Simulation summary

According to GFN1-xTB (tight binding), Mo$_{3}$S$_{5}$Se$_{3}$W in Cm, no. 8 (remark: doubtful: it relaxed to a cell whose proportions differ from the given one's by over 8%) has an atomic volume of 18.2 A^3/atom.